Within r2SCAN meta-GGA, RaSrNiWO<sub>6</sub> (F-43m, no. 216) (remark: not the ground state) is found to have a maximum site-projected spin moment of 1.715 μB.
A film, in (110) orientation, of Cs<sub>2</sub>CrF<sub>6</sub> (about 13 Å thick, with hydrogen in place of the outermost fluorine) was studied in r2SCAN meta-GGA, where its maximum site-projected spin moment equals 1.844 μB.
VTe<sub>2</sub> (P-3m1, no. 164) was studied in HSEsol, where its maximum site-projected spin moment equals 1.847 μB.
Within r2SCAN+rVV10, the (110) surface of Y<sub>2</sub>NiF<sub>8</sub> (C2/m, no. 12) (11.0 Å thick) is found to have a maximum site-projected spin moment of 1.749 μB.
A sheet of VCl3 (C2/m) (1 layer) was studied in HSE06+D3(BJ), where its maximum site-projected spin moment equals 1.845 μB.
Within HSE06 hybrid DFT, α-TeVO<sub>4</sub> (P2<sub>1</sub>/c, no. 14) is found to have a maximum site-projected spin moment of 0.808 μB.
Within HSE06 hybrid DFT, the (110) surface of MgVO<sub>3</sub> (Cmcm, no. 63) (14.0 Å thick) is found to have a maximum site-projected spin moment of 0.784 μB.
Within r2SCAN+rVV10, SrMn<sub>2</sub>F<sub>6</sub> (P-31m, no. 162) is found to have a maximum site-projected spin moment of 4.439 μB.
Within PBEsol+D3(BJ), Na3Sr3La3OF17 (P1) is found to have a maximum site-projected spin moment of 0.709 μB.
Within PBEsol+U, MnB<sub>2</sub>GeO<sub>6</sub> (R-3, no. 148) is found to have a maximum site-projected spin moment of 4.660 μB.
Within HSE06 hybrid DFT, ordered Hf<sub>0.5</sub>Ti<sub>0.5</sub>F<sub>3</sub> (Fm-3m, no. 225) is found to have a maximum site-projected spin moment of 1.645 μB.
Within DFT (PBEsol), the (110) surface of XA-type Fe<sub>2</sub>CoSi (7.8 Å thick) is found to have a maximum site-projected spin moment of 2.736 μB.
A neutral sodium monovacancy (VNa) in NaSrRu<sub>2</sub>O<sub>6</sub> (Pmc2<sub>1</sub>, no. 26) (supercell of 40 atoms) was studied in HSE06 hybrid DFT, where its maximum site-projected spin moment equals 1.543 μB.
layered perovskite K<sub>2</sub>NiF<sub>4</sub> was studied in r2SCAN+rVV10 (remark: not the ground state), where its maximum site-projected spin moment equals 1.726 μB. When it is measured, the ordered moment is 2 μB (K2NiF4 type, for Ni).
MgLa<sub>2</sub>CoO<sub>6</sub> (R-3, no. 148) was studied in r2SCAN+rVV10, where its maximum site-projected spin moment equals 0.848 μB.
HfNbVMoO<sub>6</sub> (R3, no. 146) was studied in HSE06 hybrid DFT (remark: doubtful: the cells may be in different spin or electronic states, so their differences needn't come from the stated change), where its maximum site-projected spin moment equals 2.554 μB.
Within r2SCAN+rVV10, VRu<sub>2</sub>Si (P4/mmm, no. 123) is found to have a maximum site-projected spin moment of 1.068 μB.
A neutral tellurium monovacancy (VTe) in a sheet of ZrTe (supercell of 36 atoms) was studied in r2SCAN meta-GGA, where its maximum site-projected spin moment equals 0.000 μB.
Within HISS, NpSeO5 (P21/m) is found to have a maximum site-projected spin moment of 0.834 μB.
Within HISS, the (001) surface of monoclinic FeAsO4 (P21/c) (11.0 Å film) (remark: not the ground state) is found to have a maximum site-projected spin moment of 4.168 μB.
Tin substituting for vanadium (Sn<sub>V</sub>) in palmierite-type Sr<sub>3</sub>V<sub>2</sub>O<sub>8</sub> (with 25% tin) was studied in TASK (remark: doubtful: the cell's symmetry or starting geometry may have kept it from a lower structure), where its maximum site-projected spin moment equals 0.310 μB.
The (110) surface of Rb<sub>2</sub>RhCo<sub>2</sub>S<sub>4</sub> (Fmmm, no. 69) (4.9 Å thick) was studied in r2SCAN+rVV10, where its maximum site-projected spin moment equals 1.924 μB.
Within HISS, BaV2CoO8 (P-3) (remark: doubtful: the run may have ended in a false, metastable or unconverged electronic or spin state) is found to have a maximum site-projected spin moment of 1.208 μB.
Within r2SCAN meta-GGA, the (110) surface of Mg<sub>2</sub>Cr<sub>2</sub>O<sub>7</sub> (C2/m, no. 12) (4.9 Å thick) is found to have a maximum site-projected spin moment of 0.847 μB.